Computed values

| Crystal | System | Functional | Remark | Result |
|---|---|---|---|---|
| a free-standing (001) film of 8 cation layers cut from polar orthorhombic (Pca21) HfO2 | polar axis c, with 1 × (F⁻ added on the positive face and O replaced by F on the negative face) per 26 Å² cell | one-shot HSE06 on r²SCAN+rVV10 orbitals and geometries | this method missed its lab check; the k-mesh can miss a band edge | bulk-referenced IP on the positive side of the polarization 7.60 eV; IP (bulk VBM, P⁻ surface) 8.37 eV |
| substrate-free Hf0.5Zr0.5O2 film with a thickness of 6 cation layers, cut parallel to the (100) plane of the polar Pca21 crystal | polar axis along c, alternating Hf/Zr layers, 2 extra O per 26 Å² on each face, bound as peroxide | one-shot HSE06 on r²SCAN+rVV10 orbitals and geometries | this method missed its lab check; the k-mesh can miss a band edge | bulk-referenced IP on the positive side of the polarization 9.72 eV; IP (bulk VBM, P⁻ surface) 9.87 eV |
| a free-standing (100) film of 8 cation layers cut from tetragonal (P42/nmc) ZrO2 | indexed on a 3.6 × 3.6 × 5.2 Å cell, with 3 × (O replaced by 2 F) on each face per 37 Å² cell | one-shot HSE06 on r²SCAN+rVV10 orbitals and geometries | not checked against measurements; it may have no barrier to the lower form; only metastable; the k-mesh can miss a band edge | higher of the two faces' vacuum levels minus the valence band edge energy 10.48 eV; ionization energy of the surface with the lower vacuum level 10.36 eV; EEA on the high-vacuum-level side of the film 4.85 eV; electron affinity (EA) on the lower-vacuum-level side 4.72 eV; calculated bandgap (counting any surface states) 5.6 eV |